DFT results

When ordered Ga0.5Al0.5N in #129 (under 2 GPa) is calculated with PET-OMat-S (machine-learned potential), the κl,avg (300 K) is 14.14 W/m-K, the basal-plane (⊥ c) lattice thermal conductivity at T = 300 K is 15.06 W/m-K, the lattice thermal conductivity parallel to c (300 K) is 12.31 W/m-K and the orientation-averaged phonon thermal conductivity at 300 K for isotopically pure material is 14.21 W/m-K.

We ran rVV10 on ZrMo2O8 in #12 (+2.25% shear, axes [100] and [010]) (remark: without LO-TO splitting) and found that its top zone-centre optical mode is 955 1/cm.

We ran DD-r²SCANH+SOC on Ti4Pt4In2BiSb in I-4 and found that its calculated minimum direct energy gap is 1.058 eV.

We ran GGA-PBEsol on ordered In0.8Al0.2As0.8Sb0.2 in #160 (remark: without LO-TO splitting) and found that its top zone-centre optical mode is 348 1/cm.

When MgPtIn in #216 is calculated with GGA-PBEsol (remark: without LO-TO splitting), the top zone-centre optical mode is 233 1/cm.

We ran GGA-PBEsol on cubic AlP (+2.4% [111] uniaxial strain) and found that its energy relative to the unstrained structure is 5.245 meV/atom and its applied uniaxial stress (σ > 0 for tension) is 3.481 GPa.

When anatase TiO2 (under biaxial strain of +1.6% in the (001) plane) is calculated with Buckingham (force field), the energy relative to the unstrained structure is 7.467 meV/atom and the average of the two in-plane principal stresses (tension taken as positive) is 6.448 GPa.

When GeS2 in #122 (under biaxial strain of -1.2% in the (110) plane) is calculated with HISS, the lowest q = 0 optical phonon frequency ν_opt (minus sign if imaginary) is 102.8 1/cm.

We ran r²SCAN on CaNb2Ir2 in I4/mmm and found that its formation energy is -0.55 eV per atom.

We ran GGA-PBEsol on Ca6SnO8 in #225 and found that its V/N is 14.2 Å^3/atom.

We ran rVV10 on rock-salt HfC in #225 (+1% [110] uniaxial strain) and found that its V/N is 12.9 Å^3/atom.

When chalcopyrite AgAlTe2 is calculated with GGA-PBEsol (remark: doubtful), the static εr is 10.9.